Calculated properties

Formula & System & Method & Remark & Isotropic ¹¹⁵In hyperfine coupling (mean over 8 sites where that is In) [MHz] & Fermi-contact term of the ¹¹⁵In hyperfine interaction (lowest value among 8 sites where that atom is In) [MHz] & ¹¹⁵In contact hyperfine constant (max over sites where that atom is In, N = 8) [MHz] & Scatter (1σ) of the isotropic ¹¹⁵In hyperfine coupling (over 8 sites where that is In) [MHz] \\
\hline
a-InGaZnO$_4$ (low density, 5.24 g/cc) & metal with the most spin at an O vacancy holding one H (charge 0; with one electron trapped on metals) & HSE06 on r2SCAN geometries & not checked against measurements; a learned potential made the glass; this method's Ga and In couplings were 30 to 70% too small in two measured radicals; the isotropic part lacks core polarization; such forms are almost never the stable ones; some sites may ionize in a larger cell & 5178 & 2823 & 7227 & 1560 \\